Simulation summary

Task: estimate the r2SCAN molecular dynamics result for the recoil ejection of SiF from the surface of Si0.5Ge0.5(100)-(2×1), with one H on each dimer atom, then modified (H replaced by F: 1.6 per nm²) (7.469 eV of recoil energy imparted along the outward normal to the entire SiF moiety, attached via 3 Si–Ge bonds with its Si lying 1.53 Å beneath the topmost atom, 1.22 nm² simulation cell, 0 K, single run).
Answer: peak restoring force on the SiF group 4.24 eV/Å, increase in SiF height at maximum force F_max 1.05 Å, angle between the SiF velocity and the surface normal at the moment of escape 47 degrees, lateral center-of-mass kinetic energy of SiF upon detachment from the surface 0.42 eV, kinetic part of the SiF rovibrational energy at escape 0.01 eV and kinetic energy of the substrate when the SiF group clears the surface 0.50 eV